Computed values

We ran PBEsol+DMFT on V11Co [Immm] (-1.2% uniaxial strain along [001]) and found that its computed energy gap is 0.00 eV. We ran PBEsol on tetragonal Tl4CdHgSi2S8 [P-42m] and found that its E_form is -0.51 eV atom⁻¹. When tetragonal AuInS2 [P42/m] (+0.5% biaxial strain in the (001) plane) is calculated with CHGNet 0.3.0 (machine-learned potential), the V/N is 30.7 Å3/atom. When rhombohedral K5LiSbAs [R3m] is calculated with HSE06, the a is 5.870 angstrom, the unit-cell edge length c is 28.50 angstrom, the calculated density is 2.338 g cm⁻³ and the mean nearest-neighbor separation is 3.148 angstrom. We ran PBEsol on tetragonal VHfS4 [I-4] (spins alternating (110) planes) and found that its V/N is 24.1 Å3/atom. When tetragonal Ba2SH2 [I4/mmm] is calculated with SCAN0, the computed energy gap is 4.32 eV. When tetragonal BaCoGa6 [P4/mmm] is calculated with PBEsol+DMFT, the largest screened d-shell local moment in the paramagnetic phase is 0.280 μ_B, the largest equal-time local magnetic moment of any d shell is 1.376 μ_B and the mass enhancement factor is 1.258. When trigonal PbBi2O6 [P-31m] is calculated with PET-OMat-S (machine-learned potential), the wavenumber of the lowest-lying optical phonon at the Brillouin zone centre (negative if imaginary) is 61.11 cm⁻¹. We ran r2SCAN on trigonal Co3FeNi2 [P3m1] (remark: doubtful: it includes the strain energy of another functional's geometry) and found that its E_form is 0.01 eV atom⁻¹. When SrZrO3 [Cmcm] (+3.6% shear strain between [100] and [001]) is calculated with HSE06, the computed minimum vertical band gap is 5.075 eV, the strain energy is 5.009 meV per atom and the τ is 3.212 GPa. When tetragonal ScPd8 [I4/mmm] is calculated with SCAN, the computed energy gap is 0.00 eV. We ran PBEsol on tetragonal Pd2Ni [I4/mmm] (spins ferromagnetic) and found that its K0 is 207 GPa. When Tl2BiSbO8 [Immm] is calculated with HSE06, the computed energy gap is 0.24 eV. When Ir3Al3Si [R-3m] is calculated with PET-OMat-S (machine-learned potential), the E_form is -0.67 eV atom⁻¹. When monoclinic Cu8Al3 [C2/m] is calculated with LDA (remark: doubtful: it includes the strain energy of another functional's geometry), the E_form is -0.20 eV atom⁻¹. When monoclinic C2H6Cu [P21/c] is calculated with r2SCAN+D3(BJ), the calculated density is 2.322 g cm⁻³, the mean nearest-neighbor separation is 1.189 angstrom, the a is 3.751 angstrom, the unit-cell edge length b is 5.967 angstrom, the unit-cell edge length c is 6.391 angstrom and the angle β between the conventional lattice vectors a and c is 110.6 °.